First-principles data

| Formula | Symmetry | Method | E_f [eV/atom] | lab value |
|---|---|---|---|---|
| Cs1 Hg2 Rb1 S4 Tl2 | No. 3 | optB88-vdW | -0.66 | - |
| stannous telluride (SnTe) | No. 156 | RPA@r²SCAN | -0.20 | SnTe (cubic, Fm-3m): formation enthalpy -61.1 kJ/mol |